Computed values

[r2SCAN on HSE06 geometries] alpha-alumina (R-3c, no. 167), pair made of a F dopant on an O site and interstitial H, charge +1, spin 1/2, about C1 symmetry, nucleus: Al with 5 O at 1.86 to 1.95 Å, 1 H at 1.93 Å and 1 F at 2.03 Å, 1.93 Å from the atom with the most spin (remark: this charge is never the stable one): ²⁷Al quadrupolar coupling constant = 6.80 MHz, net unpaired spin inside the atomic Voronoi polyhedron = 0.006 electrons
[rev-vdW-DF2] SiH3N(CH3)2 adsorbed on the (111) facet of NiSi2 with Si as the terminating layer (remark: this method missed its lab check): chemisorption or physisorption energy (negative if bound) = -0.93 eV, formation energy referenced to gas-phase CH4, NH3, SiH4 and H2 = 0.69 eV
[DFT (PBEsol)] Ag segregant at the N-terminated Cu(111)/TiN(111) coincidence interface, 0.66 nm² of interface per solute atom, surface cell ratio 4:3, relative rotation 30°, residual TiN strain -2.4% / -2.4% (remark: the same calculation in r2SCAN missed its lab check; an idealized interface, with no sites tried inside the TiN): change in Griffith work of interfacial separation per solute atom (Rice-Wang, negative if embrittling), solute on the TiN fracture surface = -0.10 eV
[PBE0-D3(BJ)] gaseous Al2Cl6: min. d(Al-Cl) (central atom–ligand) = 2.074 Å, largest Al-Cl separation between central Al and a ligand Cl = 2.264 Å, intrinsic atomic orbital (IAO) charge of the central Al atom = 0.95 e, atoms-in-molecules (AIM) charge of the central Al atom = 2.42 e, central atom–central atom distance = 3.158 Å
[ωB97M-V without VV10//ωB97X-D3(BJ)] gaseous OH, name: hydroxyl radical: dipole moment μ = 1.68 D
[RPBE//r2SCAN+rVV10] fluorinated rutile SnO2(110), with 9.3 F per nm², reaction Sn* + 4 F* + SiH4(g) → Sn vacancy + SnHF3(g) + SiH3F(g) at a top Sn atom (originally bonded to 5 O and 1 F), 1.29 nm² cell (remark: r2SCAN+rVV10 missed its lab check on which materials etch; sensitive to the slab's thickness): overall reaction energy, normalised to the number of atoms removed = 1.74 eV
[r2SCAN+rVV10] polar orthorhombic (Pca21) Hf0.5Zr0.5O2 with Ca on 6.25% of the cation sites and Nb on 12.5% of the cation sites, fully relaxed, single Hf13Zr13Nb4Ca2O64 SQS (remark: not checked against measurements): bulk modulus (Voigt–Reuss–Hill average) = 201 GPa, Hill average of the shear modulus, μH = 105 GPa
[ωB97M-V//ωB97X-D3(BJ)] gaseous AsH(SMe), name: hydrido(methanethiolato)arsenic (remark: not checked against measurements): adiabatic IP = 7.58 eV
[r2SCAN+rVV10] bare Ru(0001) surface, reaction Ru(cymene)(chd) → C16H21Ru* + H* (by C-H scission; Ru(cymene)(chd) = (1,3-cyclohexadiene)(p-cymene)ruthenium) at a full inhibitor layer of butanethiol (bound by BuSH → C4H9S* + ½ H2; 5.7 per nm²), less one molecule per cell,, slab cell with a surface area of 1.57 nm² (remark: an unconfirmed saddle): d(C–H) of the reacting pair at the TS = 1.60 Å, d(H–Ru) of the reacting pair at the TS = 1.71 Å, d(C–Ru) of the reacting pair at the TS = 2.37 Å
[r2SCAN-D4//ωB97X-D3(BJ)] dissociative attachment process e + CHI2 → H + CI2⁻ in the gas phase (remark: not checked against measurements): 0 K thermochemical threshold energy = 1.54 eV
[DFT (PBEsol)] wurtzite GaN doped with 16.7% La on the cation sites, (0001)-oriented film at +1% biaxial strain, single Ga40La8N48 special quasirandom structure (remark: not checked against measurements): unit-cell edge length a = 3.349 Å, c lattice parameter = 5.289 Å
[r2SCAN + Boltzmann transport with a constant mean free path] Lu4B3C4 (P-1, no. 2), r²SCAN geometry, a < b < c setting (remark: not checked against measurements): transverse ordinary magnetoresistance Δρ/ρ0 (three-axis mean, B × mean free path = 100 T·nm) = 1.2 %, transverse ordinary magnetoresistance Δρ/ρ0 (three-axis mean, B × mean free path = 1000 T·nm) = 42 %, relative resistivity change from orbital motion in a longitudinal magnetic field, averaged over three axes at Bℓ = 100 T nm = 0.64 %, relative resistivity change from orbital motion in a longitudinal magnetic field, averaged over three axes at Bℓ = 1000 T nm = 19 %
[optB86b-vdW] 4-layer stack of H-MoTe2 in AbA CaC AbA BcB stacking, stacking listed bottom to top, anions in uppercase (remark: not checked against measurements): cell parameter a (kept at the isolated-layer value) = 3.518 Å, interlayer binding energy per van der Waals gap = 24.87 meV/Å^2, Δφ (electrostatic potential in vacuum, above minus below) = -57.0 mV, out-of-plane dipole moment per unit area P_2D (positive upward) = -0.505 pC/m
[DFT (PBEsol)] O on N's site in a stack of monoclinic ZrO2(010) between TiN(001) electrodes with 5.5 more O per nm², in the electrode's outer plane at interface 1, at a site bonded to 5 Ti, 9.2×10¹³ per cm² (remark: one site in one model; not checked against measurements): ΔEf at the gate-electrode Fermi level, O2 and N2 molecules as references = -2.49 eV
[HSE06 hybrid DFT] substitutional H on an O site (H_O) in amorphous InGaZnO4 quenched at 3 K/ps, mean over 3 sites with 1 In + 1 Ga + 1 Zn around the site (remark: a learned potential made the glass; not checked against measurements): H incorporation energy per atom in the vacancy, referenced to H2 gas, charge 0 when empty and +1 when filled, Fermi level at the CBM (negative is favorable) = -0.30 eV, H incorporation energy per atom in the vacancy, referenced to H2 gas, charge +2 when empty and +1 when filled, Fermi level at the CBM (negative is favorable) = -1.10 eV
[r2SCAN meta-GGA] O_i defect in amorphous In-Zn oxide, cation ratio In:Zn = 5:1, at a site where it rests at charge 0 as a peroxide ion, with O bonded to In at 2.31 Å, In at 2.36 Å, In at 2.42 Å, and O bonded to Zn at 2.06 Å, In at 2.20 Å, In at 2.39 Å (remark: a learned potential made the glass; not checked against measurements, and a related check on crystals missed; a single hole may be bound too weakly; one site in one model; a lower form of another sort isn't counted): (0/-1) thermodynamic transition level below the conduction band edge = -0.15 eV, (-1/-2) thermodynamic transition level below the conduction band edge = 0.55 eV, acceptor ionization energy (0/-1) = 1.18 eV, (-1/-2) thermodynamic transition level above the valence band edge = 0.48 eV